Computed values

We ran PBEsol+SOC on MnSnNi6 (Fm-3m) (remark: doubtful: it includes the strain energy of another functional's geometry) and found that its alloy formation enthalpy from the Pm-3m parent compounds MnNi3 and SnNi3 is 42.07 meV/atom.